DFT results

crystal, space group, functional, remark, result
RhLaAsO, P4/nmm, DFT-r2SCAN, -, mean net atomic charge of La from Bader analysis 2.00 e; mean net atomic charge of Rh from Bader analysis -0.29 e; mean net atomic charge of As from Bader analysis -0.36 e; mean net atomic charge of O from Bader analysis -1.35 e
K2Ge2Se5, P21/m, r²SCAN+rVV10, -, conduction-band effective mass 0.59 m_0
Ru2BiYO7, Imma, DFT-r2SCAN, -, slope of E_g versus pressure -10.0 meV/GPa; calculated volume deformation potential of the band gap a_V 1.88 eV; calculated change in the smallest direct energy gap per unit volumetric strain 1.11 eV; d ln M/d ln V 0.63; hydrostatic bulk modulus 188 GPa
Mg8Ag6In, R-3, DFT-r2SCAN, -, mean net atomic charge of Mg from Bader analysis 1.46 e; mean net atomic charge of Ag from Bader analysis -1.95 e; mean net atomic charge of In from Bader analysis 0.04 e
PdZn8, I4/mmm, DFT-r2SCAN, -, shear modulus 37.6 GPa; Young's modulus 101 GPa; Poisson coefficient 0.35; D_calc 8.36 g cm⁻³; hydrostatic bulk modulus 112 GPa; universal anisotropy index A^U 0.52
ZrTi3As2P2, P3m1, DFT-r2SCAN, "metallic, and in good metals electrons carry most of the heat", B/G ratio 1.54; longitudinal wave velocity 6.83 km s⁻¹; transverse acoustic velocity 4.03 km s⁻¹; v_m 4.46 km s⁻¹; Debye temp. 516 K; amorphous limit of the lattice thermal conductivity 1.3 W m⁻¹ K⁻¹
Na2Te2O7, Imma, DFT-r2SCAN, -, 5s-projected electron count per Te site in the occupied bands 0.7; centre of gravity of the occupied Te 5s states with respect to the top of the valence band -9.89 eV; 5p-projected electron count per Te site in the occupied bands 1.3; centre of gravity of the occupied Te 5p states with respect to the top of the valence band -6.02 eV; 2p-projected electron count per O site in the occupied bands 5.0; centre of gravity of the occupied O 2p states with respect to the top of the valence band -2.62 eV
IrGe, P63/mmc, DFT-r2SCAN, -, mean net atomic charge of Ir from Bader analysis -0.62 e; mean net atomic charge of Ge from Bader analysis 0.62 e
Ir3ScLa2Ge4, P-4m2, DFT-r2SCAN, -, partial DOS of La 5d states at E_F per eV and La atom 0.51; partial DOS of La 4f states at E_F per eV and La atom 0.12; partial DOS of Sc 3d states at E_F per eV and Sc atom 0.61; partial DOS of Ir 5d states at E_F per eV and Ir atom 0.59; partial DOS of Ge 4s states at E_F per eV and Ge atom 0.043; partial DOS of Ge 4p states at E_F per eV and Ge atom 0.38
RhAc2Si3, Fmmm, DFT-r2SCAN, -, N(E_F) including spin-orbit coupling 0.27 per eV per atom
FeTeCl7, P1, r²SCAN+U+rVV10 shifted to the HSE06 gap, -, direct absorption onset at α = 1 μm⁻¹ 3.34 eV; calculated optical absorption onset relative to E_g 0.05 eV; direct absorption onset at α = 10 μm⁻¹ 3.54 eV; optical absorption coefficient for vertical transitions at a wavelength of 589 nm 0.00 per μm; photovoltaic efficiency limit of a 0.5 μm film from direct optical transitions 2.0 %
GaFrGe, P-6m2, DFT-r2SCAN, -, shortest Ga–Ge distance 2.47 Å; shortest Fr–Ga distance 4.02 Å